crystal	symmetry	system	method	result
Ru4RhNi	P3m1	(11-20) surface, 6.7 Å film	PET-OMat-S (machine-learned potential)	specific surface energy 2.86 J/m^2
Sr5Al6	P-6m2	neutral Sr vacancy (5-fold site), 33-atom cell, Al-rich	r2SCAN	energy of formation 1.79 eV
HfAuCuIn	F-43m	(110) surface, 9.2 Å film	r2SCAN	electron work function 4.57 eV
monoclinic CoPtCu<sub>3</sub> intermetallic	Cm, No. 8	-	r2SCAN	a-axis length 4.526 Å; cell parameter along the b axis 2.611 Å; c lattice constant 10.64 Å; mass per unit volume 11.87 g/cm3; avg. NN distance r<sub>NN</sub> 2.539 Å; mean Pt–neighbor distance (12 nearest neighbors) 2.649 Å
monoclinic Au<sub>4</sub>Cu intermetallic	C2/m, No. 12	neutral Au<sub>Cu</sub> defect, 30-atom host supercell	LDA	N(E) within ~0.4 eV of E<sub>F</sub> 0.282 states/eV per atom
tetragonal Hf<sub>3</sub>Ru<sub>2</sub>Ir intermetallic	P4/mmm, No. 123	-	PBEsol+DMFT	largest paramagnetic-state d-shell local moment at long times 0.087 μB; max. instantaneous d moment 1.462 μB
WTi7Si5Ge3	Pm	neutral Ge vacancy (next to 2 Ge, 2 Si, 7 Ti and 1 W), 32-atom cell	HISS	N(E) within ~0.4 eV of E<sub>F</sub> 0.436 states/eV per atom
orthorhombic TaRh<sub>6</sub>Pt<sub>5</sub> intermetallic	Cmmm, No. 65	(010) surface plane, d<sub>slab</sub> = 17.4 Å	r2SCAN	electron work function 5.17 eV